r2SCAN meta-GGA run on orthorhombic Ba2SiS4 in Pnma, (001) surface plane finished: γ_surf = 0.27 J/m^2
r2SCAN meta-GGA run on monoclinic NaGdAg3Ir3S8O32 in C2, (11-1) surface plane (remark: may be polar) finished: γ_surf = 0.51 J/m^2
r2SCAN meta-GGA run on CoAl3O6 in Pc, (10-1) surface, no spin (remark: may be polar) finished: γ_surf = 2.01 J/m^2
r²SCAN+rVV10 run on rhombohedral PbZnCaAs2 in R3m, (0001) surface plane finished: γ_surf = 0.28 J/m^2
DFT (PBEsol) run on orthorhombic Sc3C2 in Fddd, (001) surface plane finished: γ_surf = 1.44 J/m^2
r²SCAN+rVV10 run on monoclinic Mn2Bi3SbSeS7 in P21/m, (10-2) surface plane finished: γ_surf = 0.53 J/m^2
r2SCAN meta-GGA run on hexagonal Ga2Pt3Er in P63/mmc, (10-14) surface plane finished: γ_surf = 1.43 J/m^2
r2SCAN meta-GGA run on monoclinic TaSr2TlO6 in P21/c, (011) surface plane finished: γ_surf = 1.23 J/m^2
r2SCAN meta-GGA run on rhombohedral Ag17Ca2 in R-3m, (10-14) surface plane finished: γ_surf = 0.93 J/m^2
r²SCAN+rVV10 run on tetragonal AlZnAgBaTe4 in I-4, (211) surface plane finished: γ_surf = 0.38 J/m^2
r2SCAN meta-GGA run on Sr5H2Si2O8 in P21/c, (001) surface finished: γ_surf = 0.78 J/m^2
r2SCAN meta-GGA run on BaPt5 in P6/mmm, (20-21) surface finished: γ_surf = 1.46 J/m^2
r²SCAN+rVV10 run on orthorhombic Be3Cd2Se4S in Cmc21, (310) surface plane finished: γ_surf = 0.55 J/m^2
r2SCAN meta-GGA run on tetragonal MoZr4Ge3 in I4/mcm, (321) surface plane finished: γ_surf = 1.90 J/m^2
r2SCAN meta-GGA run on trigonal Zr2SrCN2 in P-3m1, (01-11) surface plane finished: γ_surf = 1.34 J/m^2
r2SCAN meta-GGA run on cubic Cu2Se in Fm-3m, (110) surface (remark: perhaps lowered by a distortion) finished: γ_surf = 0.04 J/m^2
r²SCAN+rVV10 run on rhombohedral SnBa3Si3Se in R3c, (11-20) surface plane (remark: perhaps lowered by a distortion) finished: γ_surf = 0.53 J/m^2
r²SCAN+rVV10 run on tetragonal Sn7MoMg8Sb16 in P-4, (210) surface plane finished: γ_surf = 0.63 J/m^2
r2SCAN meta-GGA run on tetragonal Zr4Sc11BaN16 in I4/mmm, (001) surface plane finished: γ_surf = 0.58 J/m^2
r2SCAN meta-GGA run on hexagonal Au3Ti2C in P63/mmc, (0001) surface plane finished: γ_surf = 0.90 J/m^2
r²SCAN+rVV10 run on trigonal SnZnP2 in P-3m1, (0001) surface plane finished: γ_surf = 0.21 J/m^2
r2SCAN meta-GGA run on hexagonal InZr4C2 in P63/mmc, (0001) surface plane finished: γ_surf = 1.67 J/m^2
r2SCAN meta-GGA run on tetragonal Al2CuPN4 in I-42m, (110) surface plane finished: γ_surf = 2.36 J/m^2
r²SCAN+rVV10 run on monoclinic Sc2CuCsS4 in P2/m, (20-3) surface plane finished: γ_surf = 0.47 J/m^2
r2SCAN meta-GGA run on LuRh2B2 in I4/mmm, (103) surface finished: γ_surf = 1.82 J/m^2
r2SCAN meta-GGA run on monoclinic V10Mg11O21 in Cm, (113) surface plane (remark: may be polar) finished: γ_surf = 1.95 J/m^2
r²SCAN+rVV10 run on rhombohedral La3Te3S in R3c, (02-21) surface plane finished: γ_surf = 0.64 J/m^2
r2SCAN meta-GGA run on La6AgSb5 in C2/m, (131) surface finished: γ_surf = 0.56 J/m^2
r2SCAN meta-GGA run on cubic Fe2Nb in Fd-3m, (211) surface plane finished: γ_surf = 2.74 J/m^2
r²SCAN+rVV10 run on trigonal TaCo20Se42 in P-3, (10-10) surface plane, non-spin-polarized finished: γ_surf = 0.93 J/m^2
r2SCAN meta-GGA run on monoclinic Al5Si18C20PN4 in Pm, (101) surface plane (remark: may be polar) finished: γ_surf = 3.33 J/m^2
r²SCAN+rVV10 run on orthorhombic WIn2O4 in P212121, (102) surface plane (remark: perhaps lowered by a distortion) finished: γ_surf = 0.59 J/m^2